Relaxed structures from a DFT study of Sn on Ga's site at the Ga core of the 30° Shockley partial in GaAs (F-43m)

They can include metastable forms and reference structures, such as a clean host or a free molecule. Learned potentials proposed many of the starting structures, and made any amorphous part.

The defect in the perfect supercell (As288Ga287Sn, charge -1), relaxed in r2SCAN:
576
Lattice="20.8284 -19.6372 0 20.8284 19.6372 0 0 0 16.0337" pbc="T T T"
Ga 20.827 -19.635 0
As 20.825 -17.181 0
Ga 23.138 -16.364 0
As 16.196 -13.911 0
As 23.135 -13.911 0.001
Ga 18.508 -13.093 0
Ga 25.448 -13.092 0.001
As 11.571 -10.636 -0.001
As 18.508 -10.638 0
As 25.44 -10.638 0.005
Ga 13.884 -9.818 0
Ga 20.821 -9.82 0
Ga 27.753 -9.821 0.002
As 13.884 -7.362 -0.001
As 20.819 -7.365 0
As 27.717 -7.365 0.026
Ga 9.26 -6.542 -0.001
Ga 16.197 -6.544 0
Ga 23.132 -6.546 0
As 9.259 -4.087 0
As 16.199 -4.089 0
As 23.14 -4.092 0
As 30.097 -4.059 0.007
Ga 4.63 -3.271 0
Ga 11.572 -3.267 -0.001
Ga 18.514 -3.273 -0.001
Ga 25.457 -3.275 0.001
As 4.629 -0.816 0
As 11.572 -0.813 0
As 18.515 -0.819 -0.001
As 25.458 -0.819 0
As 39.345 -0.811 0
Ga 6.943 0.004 0
Ga 13.886 0.008 -0.001
Ga 20.83 0 -0.001
As 6.942 2.457 0
As 20.83 2.455 -0.001
As 27.772 2.455 -0.001
As 34.711 2.451 0
Ga 9.257 3.28 0
Ga 16.202 3.277 -0.002
Ga 23.145 3.273 -0.001
Ga 30.088 3.271 -0.002
Ga 37.023 3.269 -0.001
As 16.202 5.728 0
As 23.145 5.728 -0.001
As 30.086 5.728 -0.001
Ga 18.515 6.55 0
Ga 25.459 6.547 -0.001
Ga 32.399 6.545 -0.001
Ga 11.569 6.571 0.005
As 18.52 9.004 0.001
As 25.461 9.002 -0.001
Ga 20.833 9.822 0.001
Ga 27.774 9.821 -0.001
As 20.839 12.276 0
As 27.776 12.276 -0.001
Ga 16.288 13.138 0.039
Ga 23.149 13.093 -0.001
As 23.146 15.548 0
Ga 30.002 -6.498 0.05
Ga 13.923 9.823 0.059
As 14.031 12.288 0.228
Ga 19.666 -16.366 2.005
As 19.665 -13.911 2.005
As 26.612 -13.906 2.004
Ga 15.039 -13.093 2.004
Ga 21.978 -13.093 2.006
As 15.039 -10.637 2.004
As 21.974 -10.639 2.007
As 28.924 -10.63 2.004
Ga 10.415 -9.817 2.003
Ga 17.352 -9.819 2.004
Ga 24.286 -9.819 2.009
As 10.416 -7.362 2.003
As 17.351 -7.364 2.004
As 24.267 -7.365 2.015
As 31.24 -7.355 1.999
Ga 12.728 -6.542 2.003
Ga 19.665 -6.547 2.004
Ga 26.575 -6.547 2.021
As 5.789 -4.088 2.004
As 12.729 -4.088 2.003
As 19.669 -4.093 2.003
As 26.612 -4.09 2.007
As 33.543 -4.059 1.992
Ga 8.102 -3.269 2.004
Ga 15.042 -3.269 2.003
Ga 21.984 -3.274 2.004
Ga 28.931 -3.263 2.002
Ga 35.87 -3.281 2.001
As 1.158 -0.816 2.004
As 8.101 -0.815 2.004
As 15.043 -0.815 2.003
As 21.986 -0.819 2.003
As 28.925 -0.81 2.007
As 35.867 -0.821 2
Ga 3.471 0.002 2.004
Ga 10.415 0.005 2.004
Ga 17.359 0 2.003
Ga 24.302 -0.001 2.003
Ga 31.249 -0.01 1.993
Ga 38.178 -0.003 2.003
As 3.471 2.457 2.004
As 10.415 2.458 2.004
As 17.36 2.453 2.002
As 24.302 2.454 2.003
As 31.242 2.45 2.002
As 38.181 2.453 2.004
Ga 5.785 3.277 2.004
Ga 12.73 3.279 2.004
Ga 19.674 3.274 2.003
Ga 26.616 3.273 2.003
Ga 33.555 3.27 2.002
As 12.733 5.731 2.003
As 19.675 5.728 2.003
As 26.616 5.728 2.003
As 33.555 5.726 2.004
Ga 15.059 6.52 2.024
Ga 21.989 6.547 2.003
Ga 28.93 6.547 2.002
Ga 8.1 6.553 2.002
As 15.074 8.957 2.042
As 21.993 9.001 2.003
As 28.931 9.002 2.003
Ga 10.415 9.822 2.001
Ga 17.372 9.814 2.014
Ga 24.305 9.821 2.004
As 17.411 12.27 2.029
As 24.308 12.276 2.003
Ga 19.709 13.09 2.023
Ga 26.62 13.094 2.003
As 19.676 15.546 2.002
Ga 21.986 16.366 2.004
Ga 33.55 -6.499 2.075
As 20.826 -17.183 4.008
Ga 23.14 -16.363 4.008
As 16.195 -13.91 4.009
As 23.14 -13.909 4.009
Ga 18.508 -13.092 4.009
Ga 25.455 -13.088 4.008
As 11.57 -10.636 4.008
As 18.506 -10.637 4.009
As 25.452 -10.634 4.009
Ga 13.883 -9.818 4.008
Ga 20.819 -9.819 4.01
Ga 27.768 -9.813 4.008
As 13.882 -7.363 4.007
As 20.812 -7.365 4.013
As 27.764 -7.359 4.009
Ga 9.262 -6.542 4.007
Ga 16.194 -6.544 4.007
Ga 23.123 -6.544 4.017
Ga 30.085 -6.542 4.004
As 9.259 -4.088 4.008
As 16.198 -4.09 4.007
As 23.138 -4.09 4.01
As 30.084 -4.086 4.008
As 37.03 -4.092 4.008
Ga 4.632 -3.269 4.009
Ga 11.572 -3.269 4.008
Ga 18.513 -3.275 4.007
Ga 25.456 -3.272 4.008
Ga 32.401 -3.263 4.004
As 4.631 -0.814 4.009
As 11.573 -0.815 4.008
As 18.516 -0.822 4.005
As 25.456 -0.816 4.009
As 32.395 -0.81 4.011
As 39.341 -0.82 4.007
Ga 6.944 0.006 4.008
Ga 13.887 0.003 4.009
Ga 20.83 -0.001 4.007
Ga 27.771 0.004 4.01
Ga 34.713 -0.003 4.005
As 6.944 2.46 4.008
As 13.888 2.456 4.008
As 20.832 2.453 4.006
As 27.77 2.459 4.009
As 34.711 2.454 4.008
Ga 9.259 3.281 4.008
Ga 16.208 3.259 4.014
Ga 23.146 3.272 4.007
Ga 30.087 3.273 4.005
Ga 37.024 3.271 4.008
As 9.259 5.734 4.007
As 16.215 5.707 4.021
As 23.148 5.727 4.006
As 30.085 5.729 4.007
Ga 18.524 6.543 4.011
Ga 25.461 6.547 4.007
Ga 32.399 6.546 4.008
Ga 11.576 6.553 4.007
As 11.574 9.007 4.008
As 18.532 8.997 4.014
As 25.464 9.001 4.006
Ga 13.895 9.814 4.012
Ga 20.843 9.817 4.013
Ga 27.777 9.82 4.007
As 13.891 12.27 4.034
As 20.86 12.272 4.022
As 27.78 12.275 4.006
Ga 16.208 13.091 4.008
Ga 23.165 13.094 4.015
As 23.149 15.549 4.008
Ga 18.515 16.361 4.007
Ga 20.825 19.636 4.008
Ga 19.667 -16.366 6.013
As 19.667 -13.91 6.013
As 26.614 -13.905 6.013
Ga 15.038 -13.092 6.013
Ga 21.981 -13.091 6.013
As 15.037 -10.637 6.013
As 21.979 -10.637 6.013
As 28.928 -10.631 6.013
Ga 10.415 -9.817 6.013
Ga 17.349 -9.818 6.013
Ga 24.294 -9.816 6.013
Ga 31.246 -9.811 6.013
As 10.416 -7.362 6.013
As 17.344 -7.363 6.013
As 24.292 -7.361 6.013
As 31.239 -7.357 6.013
Ga 12.728 -6.543 6.013
Ga 19.655 -6.545 6.013
Ga 26.611 -6.544 6.013
Ga 33.561 -6.549 6.013
As 5.791 -4.087 6.013
As 12.728 -4.089 6.013
As 19.667 -4.091 6.013
As 26.611 -4.088 6.013
As 33.552 -4.09 6.013
Ga 8.103 -3.267 6.013
Ga 15.042 -3.271 6.013
Ga 21.982 -3.271 6.013
Ga 28.929 -3.273 6.013
Ga 35.868 -3.279 6.012
As 1.158 -0.817 6.013
As 8.102 -0.813 6.013
As 15.044 -0.818 6.013
As 21.984 -0.817 6.013
As 28.926 -0.816 6.013
As 35.868 -0.821 6.013
Ga 3.471 0.002 6.013
Ga 10.416 0.007 6.013
Ga 17.362 -0.011 6.013
Ga 24.3 0.001 6.013
Ga 31.24 0.007 6.013
Ga 38.182 -0.005 6.013
As 17.367 2.438 6.013
As 3.471 2.457 6.013
As 10.416 2.46 6.013
As 24.301 2.456 6.013
As 31.239 2.461 6.013
As 38.182 2.452 6.013
Ga 5.785 3.278 6.013
Ga 12.732 3.278 6.013
Ga 19.678 3.269 6.013
Ga 26.615 3.277 6.013
Ga 33.555 3.272 6.013
As 12.731 5.732 6.013
As 19.683 5.722 6.013
As 26.616 5.731 6.013
As 33.554 5.728 6.013
Ga 15.05 6.543 6.013
Ga 21.995 6.543 6.013
Ga 28.93 6.546 6.013
Ga 8.102 6.553 6.013
As 15.052 8.996 6.013
As 22.003 8.997 6.013
As 28.931 9.001 6.013
Ga 17.366 9.818 6.013
Ga 24.313 9.819 6.013
As 17.368 12.272 6.012
As 24.325 12.274 6.013
Ga 19.682 13.091 6.013
Ga 26.631 13.095 6.013
As 19.676 15.546 6.013
Ga 21.988 16.364 6.013
As 20.826 -17.183 8.017
Ga 23.14 -16.363 8.017
As 16.195 -13.91 8.016
As 23.14 -13.909 8.017
Ga 18.508 -13.092 8.016
Ga 25.455 -13.088 8.017
As 11.57 -10.636 8.017
As 18.506 -10.637 8.016
As 25.452 -10.634 8.016
Ga 13.883 -9.818 8.017
Ga 20.819 -9.819 8.015
Ga 27.768 -9.813 8.017
As 13.882 -7.363 8.018
As 20.812 -7.365 8.012
As 27.764 -7.359 8.017
Ga 9.262 -6.542 8.018
Ga 16.194 -6.544 8.018
Ga 23.123 -6.544 8.008
Ga 30.085 -6.542 8.021
As 9.259 -4.088 8.017
As 16.198 -4.09 8.018
As 23.139 -4.09 8.015
As 30.084 -4.086 8.018
As 37.03 -4.092 8.017
Ga 4.632 -3.269 8.016
Ga 11.572 -3.269 8.017
Ga 18.513 -3.275 8.018
Ga 25.456 -3.272 8.018
Ga 32.401 -3.263 8.021
As 4.631 -0.814 8.017
As 11.573 -0.815 8.017
As 18.516 -0.822 8.02
As 25.456 -0.816 8.016
As 32.395 -0.81 8.014
As 39.341 -0.82 8.018
Ga 6.944 0.006 8.017
Ga 13.887 0.003 8.017
Ga 20.83 -0.001 8.018
Ga 27.771 0.004 8.016
Ga 34.713 -0.003 8.02
As 6.944 2.46 8.017
As 13.888 2.456 8.017
As 20.832 2.453 8.019
As 27.77 2.459 8.016
As 34.711 2.454 8.017
Ga 9.259 3.281 8.017
Ga 16.208 3.259 8.011
Ga 23.146 3.272 8.018
Ga 30.087 3.273 8.021
Ga 37.024 3.271 8.017
As 9.259 5.734 8.018
As 16.215 5.707 8.004
As 23.148 5.727 8.019
As 30.085 5.729 8.018
Ga 18.524 6.543 8.014
Ga 25.461 6.547 8.018
Ga 32.399 6.546 8.018
Ga 11.576 6.554 8.018
As 11.574 9.008 8.017
As 18.532 8.997 8.011
As 25.464 9.001 8.019
Ga 13.894 9.814 8.013
Ga 20.843 9.817 8.012
Ga 27.777 9.82 8.018
As 13.891 12.27 7.992
As 20.86 12.272 8.004
As 27.78 12.275 8.019
Ga 16.208 13.091 8.017
Ga 23.164 13.094 8.01
As 23.149 15.549 8.017
Ga 18.515 16.361 8.018
Ga 20.825 19.636 8.017
Ga 33.55 -6.498 9.95
Ga 19.666 -16.366 10.021
As 19.665 -13.911 10.02
As 26.612 -13.906 10.021
Ga 15.039 -13.093 10.021
Ga 21.978 -13.093 10.019
As 15.039 -10.637 10.021
As 21.974 -10.639 10.018
As 28.924 -10.63 10.021
Ga 10.415 -9.817 10.022
Ga 17.352 -9.819 10.021
Ga 24.286 -9.819 10.017
As 10.416 -7.362 10.023
As 17.351 -7.364 10.021
As 24.267 -7.365 10.01
As 31.24 -7.355 10.026
Ga 12.728 -6.542 10.022
Ga 19.665 -6.547 10.021
Ga 26.575 -6.547 10.004
As 5.789 -4.088 10.021
As 12.729 -4.088 10.022
As 19.669 -4.093 10.022
As 26.612 -4.09 10.018
As 33.543 -4.059 10.033
Ga 8.102 -3.269 10.021
Ga 15.042 -3.269 10.022
Ga 21.984 -3.274 10.021
Ga 28.931 -3.263 10.023
Ga 35.87 -3.281 10.024
As 1.158 -0.816 10.021
As 8.101 -0.815 10.021
As 15.043 -0.815 10.022
As 21.986 -0.819 10.022
As 28.925 -0.81 10.018
As 35.867 -0.821 10.024
Ga 3.471 0.002 10.021
Ga 10.415 0.005 10.021
Ga 17.359 0 10.022
Ga 24.302 -0.001 10.023
Ga 31.248 -0.01 10.033
Ga 38.178 -0.003 10.022
As 3.47 2.457 10.021
As 10.415 2.458 10.021
As 17.36 2.453 10.023
As 24.302 2.454 10.022
As 31.242 2.45 10.023
As 38.181 2.453 10.021
Ga 5.785 3.277 10.021
Ga 12.73 3.279 10.021
Ga 19.674 3.274 10.022
Ga 26.616 3.273 10.023
Ga 33.555 3.27 10.023
As 12.733 5.731 10.022
As 19.676 5.728 10.022
As 26.616 5.728 10.022
As 33.555 5.726 10.021
Ga 15.059 6.519 10.002
Ga 21.989 6.547 10.022
Ga 28.93 6.547 10.023
Ga 8.1 6.553 10.024
As 15.074 8.956 9.983
As 21.993 9.001 10.021
As 28.931 9.002 10.022
Ga 10.415 9.822 10.025
Ga 17.372 9.814 10.011
Ga 24.305 9.821 10.021
As 17.411 12.27 9.996
As 24.308 12.275 10.022
Ga 19.709 13.09 10.002
Ga 26.62 13.094 10.022
As 19.676 15.546 10.023
Ga 21.986 16.366 10.021
As 14.032 12.287 11.796
Ga 20.827 -19.634 12.025
As 20.825 -17.181 12.025
Ga 23.138 -16.364 12.025
As 16.196 -13.911 12.025
As 23.135 -13.911 12.024
Ga 18.508 -13.093 12.025
Ga 25.448 -13.092 12.024
As 11.571 -10.636 12.026
As 18.508 -10.638 12.025
As 25.44 -10.638 12.021
Ga 13.884 -9.818 12.025
Ga 20.821 -9.82 12.025
Ga 27.753 -9.821 12.023
As 13.884 -7.362 12.026
As 20.819 -7.365 12.025
As 27.716 -7.365 11.999
Ga 9.26 -6.542 12.026
Ga 16.197 -6.544 12.025
Ga 23.132 -6.546 12.025
Ga 30.002 -6.498 11.976
As 9.259 -4.087 12.025
As 16.199 -4.089 12.026
As 23.14 -4.092 12.025
As 30.097 -4.058 12.019
As 37.028 -4.06 12.041
Ga 4.63 -3.271 12.025
Ga 11.572 -3.267 12.025
Ga 18.514 -3.273 12.026
Ga 25.457 -3.276 12.024
As 4.629 -0.816 12.025
As 11.572 -0.813 12.026
As 18.515 -0.819 12.026
As 25.458 -0.819 12.026
As 32.401 -0.84 12.031
As 39.345 -0.811 12.025
Ga 6.943 0.004 12.025
Ga 13.886 0.008 12.026
Ga 20.83 0 12.026
Ga 27.775 -0.001 12.028
Ga 34.706 -0.008 12.035
As 6.942 2.457 12.025
As 13.886 2.462 12.027
As 20.831 2.455 12.026
As 27.772 2.455 12.026
As 34.711 2.451 12.025
Ga 9.257 3.28 12.025
Ga 16.202 3.277 12.027
Ga 23.145 3.273 12.026
Ga 30.088 3.271 12.027
Ga 37.023 3.269 12.026
As 9.255 5.732 12.027
As 16.202 5.728 12.026
As 23.145 5.728 12.026
As 30.086 5.728 12.026
Ga 18.515 6.55 12.025
Ga 25.459 6.547 12.026
Ga 32.399 6.545 12.026
Ga 11.569 6.571 12.02
As 11.574 9.024 12.029
As 18.52 9.004 12.024
As 25.461 9.002 12.026
Ga 13.923 9.822 11.966
Ga 20.833 9.822 12.024
Ga 27.774 9.821 12.026
As 20.839 12.276 12.025
As 27.776 12.276 12.026
Ga 16.289 13.139 11.986
Ga 23.149 13.093 12.026
As 23.146 15.548 12.025
Ga 18.511 16.373 12.027
Ga 32.459 -3.309 12.132
Ga 19.663 -16.368 14.029
As 19.665 -13.912 14.029
As 26.592 -13.926 14.029
Ga 15.04 -13.092 14.029
Ga 21.979 -13.093 14.029
As 28.875 -10.676 14.029
As 15.039 -10.637 14.029
As 21.976 -10.639 14.029
Ga 10.415 -9.817 14.029
Ga 17.352 -9.819 14.029
Ga 24.29 -9.819 14.029
Ga 31.172 -9.812 14.03
As 10.416 -7.362 14.029
As 17.351 -7.364 14.029
As 24.287 -7.365 14.029
As 30.956 -7.347 14.03
Ga 12.728 -6.542 14.029
Ga 19.664 -6.546 14.029
Ga 26.603 -6.545 14.03
As 33.555 -4.365 14.029
As 5.789 -4.087 14.029
As 12.729 -4.088 14.029
As 19.67 -4.092 14.029
As 26.611 -4.091 14.03
Ga 8.101 -3.267 14.029
Ga 15.042 -3.269 14.029
Ga 21.985 -3.274 14.029
Ga 28.93 -3.279 14.03
Ga 35.749 -3.312 14.029
As 1.155 -0.82 14.029
As 8.102 -0.813 14.029
As 15.043 -0.815 14.029
As 21.986 -0.819 14.029
As 28.932 -0.819 14.029
As 35.864 -0.842 14.029
Ga 3.467 -0.004 14.029
Ga 10.416 0.009 14.029
Ga 17.359 0.001 14.029
Ga 24.302 -0.002 14.029
Ga 31.253 -0.006 14.029
Ga 38.169 -0.012 14.029
As 3.463 2.448 14.029
As 38.18 2.448 14.029
As 10.417 2.463 14.029
As 17.36 2.454 14.029
As 24.302 2.454 14.029
As 31.242 2.452 14.029
Ga 5.774 3.263 14.029
Ga 12.729 3.294 14.029
Ga 19.673 3.275 14.029
Ga 26.616 3.273 14.029
Ga 33.556 3.27 14.029
As 12.729 5.748 14.029
As 19.673 5.729 14.029
As 26.616 5.729 14.029
As 33.555 5.727 14.029
Ga 8.072 6.523 14.029
Ga 21.987 6.548 14.029
Ga 28.93 6.546 14.029
Ga 15.049 6.569 14.03
As 15.042 9.023 14.029
As 21.99 9.002 14.029
As 28.93 9.002 14.029
Ga 17.357 9.82 14.029
Ga 24.303 9.821 14.029
Sn 12.722 11.879 14.029
As 17.363 12.28 14.029
As 24.308 12.275 14.029
Ga 19.674 13.093 14.029
Ga 26.619 13.095 14.029
As 19.672 15.549 14.029
Ga 21.984 16.363 14.029
Ga 32.459 -3.309 15.927
As 37.028 -4.06 16.017
As 32.4 -0.84 16.028
Ga 27.775 -0.001 16.03
Ga 34.706 -0.008 16.023
As 13.886 2.462 16.032
As 9.256 5.732 16.031
As 11.574 9.024 16.03
Ga 18.511 16.373 16.031
